Computed values

| crystal | symmetry | method | remark | formation energy [eV per atom] |
|---|---|---|---|---|
| tetragonal MgAl2S4 | I-42m | PBEsol | - | -1.17 |
| orthorhombic Fe3CoNi2Ge3 | Amm2 | PBEsol | - | -0.16 |
| tetragonal HgZnSTe | P-4m2 | PBEsol | - | -0.32 |
| rhombohedral ScTi3Ni8 | R3m | SOGGA | doubtful: it includes the strain energy of another functional's geometry | -0.40 |